Simulation summary

At the TASK on r2SCAN geometries level, ZnO (P63mc) with Ti on 6.25% of the Zn sites (2.6×10²¹ cm⁻³) (periodic array of neutral dopants, at the undoped r2SCAN lattice, site symmetry m, no spin-orbit coupling) (remark: not checked against measurements; another form is close in energy, and other methods may prefer it) shows a Fermi level above the conduction band edge (undoped host with as many electrons in jellium) of 1.741 eV.
According to DD-RSH-CAM, calcium on the aluminum site (CaAl) in YAG (YAG) (#230) (at the 16a Wyckoff position with 6 O nearest neighbours, average distance 1.92 Å) (remark: the host's gap may be too wide; this method missed its lab check) has a transition level above valence band (+1/-1) of 2.08 eV and a transition level below conduction band (+1/-1) of 6.00 eV.
According to RPBE on r2SCAN geometries, cadmium on the molybdenum site (CdMo) in molybdenum disilicide (#139) (remark: not checked against measurements; may not be converged with the cell's size) has a solution energy (against bulk Cd and bulk Mo) of 4.86 eV.
According to HSE06, cation-codoped polar orthorhombic HfO2 containing Sc (12.5% of cation sites) and Mo (6.25% of cation sites) (at zero stress, single quasirandom Hf26Sc4Mo2O64 supercell without domain walls, tensor axes: 1 long axis, 3 along P (P = 0 in fluorite)) (remark: not checked against measurements) has an elastic constant C44 of 87 GPa, an elastic constant C55 of 65 GPa and an elastic constant C66 of 111 GPa.
According to BEEF-vdW on rev-vdW-DF2 geometries, an ordered monolayer of the phosphonic acid C8H19O3P (R-PO(OH)2 → RPO3H* + ½ H2, R = octyl) on bare CoSi2(111), ending in a Si-Co-Si trilayer (grafting density 3.28 molecules/nm², 2 per simulation cell) (remark: this kind of calculation missed its lab check; such changes were mostly too negative; includes a rearrangement of the surface) has a change in work function on coating of -2.30 eV.
At the HSE06 on r2SCAN geometries level, an O atom (bonded to 2 Ga and 1 Zn at 1.83 to 2.04 Å) in amorphous In-Ga-Zn oxide (In:Ga:Zn = 3:2:1) (defect-free, quenched sample 7) (remark: such values missed their lab check; a learned potential made the glass) shows a quadrupole coupling C_Q of ¹⁷O of 5.57 MHz.
At the LAK on r2SCAN geometries level, MgZnO2 (Pmc21) with 6.25% of the Mg sites occupied by Mo (1.3×10²¹ cm⁻³) (ordered alloy, periodic array of neutral dopants, at the undoped r2SCAN lattice, site symmetry 1, no spin-orbit coupling) (remark: the same calculation in HSE06 missed its lab check; another form is close in energy, and other methods may prefer it) shows a theoretical change in the band gap on doping (between the host-like band edges) of 0.076 eV.
According to LAK on r2SCAN+rVV10 geometries, HfS2 (P-3m1) with 4.17% Nb substitution for Hf (6.2×10²⁰ cm⁻³) (bulk layered crystal, periodic array of neutral dopants, at the undoped r2SCAN+rVV10 lattice, site symmetry 2/m, no spin-orbit coupling) (remark: not checked against measurements; another form is close in energy, and other methods may prefer it) has a shift on doping of the lowest level into which the conduction band edge splits (majority spin) of -0.296 eV, a spectral weight of the lowest level into which the conduction band edge splits (majority spin) of 30 %, a shift on doping of the second-lowest level into which the conduction band edge splits (majority spin) of 0.064 eV and a spectral weight of the second-lowest level into which the conduction band edge splits (majority spin) of 47 %.
At the rev-vdW-DF2 level, an ordered monolayer of the thiol C10H5F17S (R-SH → RS* + ½ H2, R = 1H,1H,2H,2H-perfluorodecyl) on bare Re(0001) (3.81 molecules per nm², 1 per cell) shows a number of gauche bonds in the tails of 1 per cell, a mean number of bonds to the surface of 3 per molecule and a mean bond length from the molecule's S to the surface's Re of 2.42 Å.
According to LC-ωPBE-D3(BJ)/SMD//B3LYP-D4, the aqueous cleavage of the Si-O bond of Si(C6H5)(OH)2-OSiH3 (a cluster model of a low-k film or a silane's monolayer) by HF (3 added explicit waters, c(etchant) = 1 mol/L, along the associative path) (remark: this method missed its lab check; in ωB97M-V/SMD it lies below a neighboring minimum, so is no barrier from that side) has a Gibbs energy of the second transition state relative to the separated reactants (H transfer, 25 °C) of 38.8 kJ/mol.
At the r2SCAN on HSE06 geometries level, the zirconium–lanthanum complex (ZrAl–LaAl) in corundum (alumina) (charge +2, spin 1/2, about C1 symmetry, nucleus: Al with 6 O at 1.77 to 2.24 Å, 2.24 Å from the atom with the most spin) (remark: the isotropic part lacks core polarization) shows an isotropic ²⁷Al hyperfine coupling a of -15.3 MHz and an axial ²⁷Al hyperfine coupling b (A∥ = a + 2b) of 0.35 MHz.
At the ωB97M-V/SMD//B3LYP-D4 level, the second transition state of the wet acid etch step breaking the Si-N bond of the silicon nitride cluster Si(NH2)2(OH)-NHSiH3 with H3O⁺ in water (4 further explicit waters, etchant at 1 mol/L, associative path; at this point: H transfer) shows a Si-N Wiberg bond order (bond to the leaving group) of 0.75, an intrinsic atomic orbital charge on the central Si of 1.77 e and an intrinsic atomic orbital charge on the leaving N of -1.19 e.
At the r²SCAN level, the hydrogen–lanthanum complex (H_i–La_Hf) in hafnon (hafnium silicate) (charge 0, C1 symmetry, local vibrational mode: the 2nd highest of 4, a bend or wag of H across its bond to O) shows a harmonic wavenumber of 1252 cm-1, a harmonic wavenumber (96-site cell, one k-point) of 1274 cm-1 and a harmonic wavenumber (¹⁸O in place of ¹⁶O at an O 0.99 Å from the defect's H) of 1249 cm-1.
According to r2SCAN with a full core hole, an O atom (of a hydroxyl; neighbours In at 2.09 Å (which has 5 O), In at 2.14 Å (6 O), In at 2.55 Å (6 O); H at 0.992 Å; 0.99 Å from the defect) at interstitial H (charge +1; as a hydroxyl; nearest metals In at 2.5 Å, In at 2.5 Å, In at 2.8 Å, In at 3.0 Å and In at 3.1 Å) in amorphous In-Ga-O with In:Ga = 2:1 (1 eV broadening, energies calibrated against the measured ZnO peak) (remark: such values missed their lab check; a learned potential made the glass) has an onset of the O K-edge absorption (where the cross-section reaches 0.25 Mb) of 533.39 eV, a centroid of the O K-edge absorption (over 528 to 548 eV) of 539.31 eV, a peak energy of the O K-edge absorption (1st of 3 peaks) of 534.8 eV, a peak energy of the O K-edge absorption (2nd of 3 peaks) of 537.5 eV and a peak energy of the O K-edge absorption (3rd of 3 peaks) of 539.9 eV.
At the r²SCAN level, an O atom (bonded to 2 In and 2 Ga; 3.96 Å from the defect) at interstitial H (charge -1; as a hydroxyl; nearest metals Ga at 2.3 Å, Zn at 2.4 Å, Zn at 2.7 Å, In at 2.8 Å and Ga at 2.8 Å) in amorphous In-Ga-Zn oxide (In:Ga:Zn = 1:3:2) (remark: such values missed their lab check; a learned potential made the glass; metals trap two of the electrons, and in HSE06 such forms are almost never as stable as charge +1; includes a lasting rearrangement of the glass) shows a quadrupole coupling C_Q of ¹⁷O of 3.48 MHz and a field-gradient asymmetry η of 0.57.
At the r2SCAN molecular dynamics level, the recoil ejection of H2O from the surface of amorphous HfO2 loaded with 5.0 nm⁻² HBr, starting from the bare surface (4.162 eV center-of-mass recoil of H2O along the outward normal, with its O atom 3.60 Å below the highest atom and 1 O-Hf bond to the substrate, cell area 1.19 nm², T = 0 K, one trajectory) (remark: may be off, as the trajectory didn't conserve energy well; a learned potential made the glass) shows a force pulling the H2O back (at 8.03 fs) of 1.81 eV/Å, a force pulling the H2O back (at 17.26 fs) of 2.89 eV/Å, a force pulling the H2O back (at 28.34 fs) of 2.03 eV/Å, a force pulling the H2O back (at 46.98 fs) of 1.71 eV/Å, a force pulling the H2O back (at 93.32 fs) of -0.57 eV/Å and a force pulling the H2O back (at 120.32 fs) of 0.15 eV/Å.
At the LAK ΔSCF on r2SCAN geometries level, an In atom (neighbours O at 2.14, 2.16, 2.16, 2.21, 2.34 and 2.39 Å; nearest metal Zn at 3.07 Å; 2.65 Å from the defect) at interstitial H (charge +1; as a hydroxyl; nearest metals In at 2.5 Å, In at 2.6 Å, In at 2.6 Å, In at 2.7 Å and Ga at 2.8 Å) in a-In–Ga–Zn–O with cation ratio In:Ga:Zn = 4:1:1 (remark: not checked against measurements; a learned potential made the glass; without the cell's charged background, about 0.2 eV higher per unit of positive charge) shows a core-level In 3d binding-energy shift (relative to its element's mean in the defect-free film) of 0.55 eV.
According to PBEsol, chromium on the carbon site (CrC) in 3C-silicon carbide (q = +2, 2 unpaired spins, Cr relaxed into an interstitial-vacancy-like geometry) (remark: from a small supercell, whose images affect the defect strongly) has a distance from Cr to C (the 2 nearest C among the neighbors of Cr and of its starting site) of 1.97 Å, a distance from Cr to C (the 3rd nearest C among the neighbors of Cr and of its starting site) of 2.01 Å, a distance from Cr to Si (the 2 nearest Si among the neighbors of Cr and of its starting site) of 2.25 Å, a distance from Cr to Si (the 3rd nearest Si among the neighbors of Cr and of its starting site) of 2.25 Å, a distance from Cr to Si (the 4th nearest Si among the neighbors of Cr and of its starting site) of 2.41 Å and a distance from Cr to Si (the 5th to 6th nearest Si among the neighbors of Cr and of its starting site) of 2.42 Å.
At the transition-state theory on HSE06-D3(BJ)//r2SCAN+rVV10 level, the reaction O-SiHCl2* + H2O → O-SiCl2(OH)* + H2 (co-reactant's ligand exchange; following O-H* + SiHCl3 → O-SiHCl2* + HCl; the grafted Si is bonded to one O of the surface) on α-cristobalite SiO2(101) with a single-silanol density of 4.9 nm⁻² (simulation cell of area 1.63 nm²) (remark: r2SCAN+rVV10 missed its lab check on barriers) shows a log10 of the rate constant of crossing the barrier in s⁻¹ (from the adsorbed state, 300 °C) of 0.0 and a log10 of the rate constant of crossing the barrier in s⁻¹ (from the adsorbed state, 400 °C) of 1.6.
According to r2SCAN with half a core hole, an O atom (of a hydroxyl; neighbours Ga at 1.88 Å (which has 4 O), Ga at 1.94 Å (5 O); H at 0.976 Å; 0.98 Å from the defect) at interstitial H (charge +1; as a hydroxyl; nearest metals Ga at 2.5 Å, Ga at 2.5 Å, Ga at 2.8 Å, Ga at 2.9 Å and Ga at 3.2 Å) in am-Ga2O3 (remark: such values missed their lab check; a learned potential made the glass; includes a lasting rearrangement of the glass) has a shift of the onset of the O K-edge absorption (relative to the same atom without the defect) of 1.30 eV and a shift of the centroid of the O K-edge absorption (relative to the same atom without the defect) of 1.20 eV.
At the r2SCAN+rVV10//rev-vdW-DF2 level, the reaction Si2H6* → 2 SiH3* on Ni/Si-terminated NiSi(111) precovered with 1.9 (EtCp) per nm² (A = 1.54 nm²) (remark: the same calculation in rev-vdW-DF2 missed its lab check on clean surfaces' barriers; the barrier may be far too high, as the top wasn't joined to the reactant; no saddle, as the path falls straight to the products) shows an energy of the proposed path's top above the adsorbed reactant of 0.24 eV and an energy of the proposed path's top above the separately adsorbed products of 1.82 eV.
According to RPBE//r2SCAN+rVV10, the etch step (*Ge)(*GeH)GeI2 + HI(g) → (*Ge)GeI3 + *GeH2 (HI breaking the Ge-Ge chain bond; once the site has reacted with 1 HI) on Ge(110):H (1 H per top Ge) (in-plane cell area of 1.36 nm²) (remark: r2SCAN+rVV10 missed its lab check on barriers; a higher saddle may lie on the way; a lower path may exist; other bonds change too; the saddle covers only a later part of the step; the saddle covers only part of the step) has a reverse barrier of 1.83 eV.
According to harmonic transition-state theory on rev-vdW-DF2, the reaction Ru(CH3)(Cp)* → Ru(Cp)* + CH3* on Ru(0001) (remark: this method missed its lab check on barriers; an adsorbate's ring lies on the surface, and has nearly left its metal; the barrier may be far too high, as the top wasn't joined to the reactant; no saddle, as the path falls straight to the products) has a log10 of the forward rate constant in s⁻¹ (200 °C) of 8.1, a log10 of the forward rate constant in s⁻¹ (300 °C) of 8.8 and a log10 of the forward rate constant in s⁻¹ (400 °C) of 9.2.
At the r2SCAN+rVV10 level, the reaction Si-N + H2S → Si-SH + H-N of one molecule with one Si-N bond in amorphous SiOCN network in which 11% of the atoms are hydrogen (simulation cell Si40O40N18C10H14) (for one typical Si–N bond of length 1.81 Å, Si bound to 2 O and 2 N, departing N bound to 3 Si, Si–N–Si angles of 106° and 127° to this bond) (remark: barely checked against measurements; the glass is a bond-switching model; probably about 0.2 eV too low, to judge by coupled cluster on molecules) shows a transition-state energy (relative to the free gas and the empty glass) of 2.06 eV and an activation barrier (from the molecule's lowest state beside the bond) of 2.46 eV.
According to r2SCAN ΔSCF, a metal with a share of the trapped electrons at an O vacancy holding one H (charge -1; with two electrons trapped on metals) in amorphous In-Zn-O with In:Zn = 1:2 (remark: not checked against measurements; a learned potential made the glass; without the cell's charged background, about 0.2 eV higher per unit of positive charge; most sites may ionize in a larger cell; some sites include a lasting rearrangement of the glass; most sites are probably less stable than at charge +1) has a core-level Zn 2p binding-energy shift (relative to its element's mean in the defect-free film, lowest of 19 sites where that is Zn) of -0.45 eV, a core-level Zn 2p binding-energy shift (relative to its element's mean in the defect-free film, highest of 19 sites where that is Zn) of 0.78 eV, a core-level Zn 2p binding-energy shift (relative to its element's mean in the defect-free film, mean over the 4 sites where it's bonded to 2 O) of 0.07 eV and a core-level Zn 2p binding-energy shift (relative to its element's mean in the defect-free film, mean over the 15 sites where it's bonded to 3 O) of -0.01 eV.
According to RPBE//rev-vdW-DF2, SiH3N(CH3)2 adsorbed on Si-terminated Mo3Si(110) precovered with 16.3 O per nm² (1.35 nm² cell) (remark: the same calculation in rev-vdW-DF2 missed its lab check on clean surfaces; the surface itself rearranges; the layer rearranges into a lower form than its reference; it may split as it lands; the search may have missed a lower arrangement of the layer; may include a further rebuilding of the surface; it binds differently on the clean surface) has a change in adsorption energy from the clean surface (positive if weaker) of 0.17 eV.
According to HSE06, a Ge dangling bond (backed by two Si and one Ge) with N in place of the Ge near the interface of SiO2 on relaxed Si0.25Ge0.75(001) (d_int = 0.9 Å (in Si0.25Ge0.75, from interface #1)) (remark: one site in one model) has a net spin moment (charge state 0) of 0.00 μB, a length of the N atom's shortest bond, to Si (charge state 0) of 1.765 Å and an intrinsic atomic orbital (IAO) charge of the N atom (charge state 0) of -0.97 e.
According to r2SCAN+rVV10, a 3-layer stack of α-In2Se3-type Ga2Se3 (fourfold side up) in AcBbA BaCcB CbAaC stacking (sites labeled bottom to top, uppercase for anions and lowercase for cations) (remark: not checked against measurements; rough, as the gap is nearly or fully closed) has a share of the conduction band minimum on layer 2 from the bottom of 5 % and a share of the conduction band minimum on layer 3 from the bottom of 95 %.
According to r2SCAN molecular dynamics, one impact of a neutral 50 eV Ar atom on Cl-covered Si0.5Ge0.5(100)(2×1) (two Cl per dimer, one on each atom) (θ = 55°, impact parameters 1.64 Å to Cl at 2.0 Å above the top and 1.44 Å to Cl at 1.9 Å above the top, T = 0 K, depth z positive into the slab from the highest host atom, z < 0 above it) (remark: one trajectory, not a mean) has a kinetic energy of the slab (at 106.4 fs) of 14.53 eV, a kinetic energy of the slab (at 149 fs) of 7.53 eV and a kinetic energy of the slab (at 485 fs) of 7.51 eV.
According to optB86b-vdW on r2SCAN geometries, Cd migration by the interstitial mechanism in NbSi2 (P6222) (remark: not checked against measurements) has a migration barrier (along [001]) of 1.12 eV, a migration barrier (in all three dimensions) of 1.19 eV and a solution energy at the highest saddle (against bulk Cd) of 6.28 eV.
At the HSE06 level, Hg on Al's site in wurtzite AlN (P63mc) (charge +1, spin 1, about Cs symmetry, nucleus: Hg with 4 N at 2.11 to 2.26 Å, part of the defect, 2.26 Å from the atom with the most spin) (remark: the isotropic part lacks core polarization) shows an isotropic ¹⁹⁹Hg hyperfine coupling a of -1516 MHz and an axial ¹⁹⁹Hg hyperfine coupling b (A∥ = a + 2b) of -46.1 MHz.
According to optB88-vdW//rev-vdW-DF2, AlH(CH3)2* + CuCl* -> AlH(CH3)2Cl* + Cu* on Al/Cu-terminated η2 CuAl (001) (lattice parameters b < c < a) (remark: the same calculation in rev-vdW-DF2 missed its lab check) has an activation barrier from the separately adsorbed reactants of 0.51 eV.